First-principles data

Within DFT-PBEsol, the silver zinc titanium sulfide Ag2ZnTiS4 (space group I-4) is found to have a bulk modulus of 72 GPa. Within SevenNet-0 (machine-learned potential), CaAgSi3 (space group I4mm) (remark: doubtful: it relaxed to a cell whose proportions differ from the given one's by over 8%; without LO-TO splitting) is found to have a highest zone-center phonon of 381 cm-1.